optB88-vdW//rev-vdW-DF2 predicts that the reaction Rh(CH2CHCHCH2)(Cp)* → Rh(Cp)* + CH2CHCHCH2* on Rh(111) precovered with 12.7 H per nm² (cell cross-section 1.57 nm^2) (remark: the same calculation in rev-vdW-DF2 missed its lab check on clean surfaces' barriers; no saddle was found on the path; the clean surface's value is doubtful) has an E_max(covered) − E_max(clean) along the proposed path, each referenced to the gas of 1.79 eV.
optB88-vdW//rev-vdW-DF2 predicts that the reaction MoBr4* → MoBr3* + Br* on Mo(110) precovered with 23.2 B per nm² (1.12 nm² cell) (remark: the same calculation in rev-vdW-DF2 missed its lab check on clean surfaces' barriers; the clean surface's value is doubtful; no saddle was found on the path) has an E_max(covered) − E_max(clean) along the proposed path, each referenced to the gas of 4.80 eV.
rev-vdW-DF2 gives the reaction AlCl3* → AlCl2* + Cl* on Al-terminated Al3Ta(110) precovered with 8.6 CH3 per nm² (1.4 nm² cell) (remark: this method missed its lab check on clean surfaces' barriers; the layer has a lower arrangement that the search missed; no saddle was found on the path; it binds differently on the clean surface) an E_max(covered) − E_max(clean) along the proposed path, each referenced to the gas of 2.70 eV.
optB88-vdW//rev-vdW-DF2 predicts that the elementary step AlCl3* → AlCl2* + Cl* on CoAl(110) (Al/Co termination, Co precoverage 17.6 nm⁻²) (cell cross-section 0.91 nm^2) (remark: the same calculation in rev-vdW-DF2 missed its lab check on clean surfaces' barriers; no saddle was found on the path; the clean surface's value is doubtful; further bonds break past the saddle) has an E_max(covered) − E_max(clean) along the proposed path, each referenced to the gas of -0.48 eV.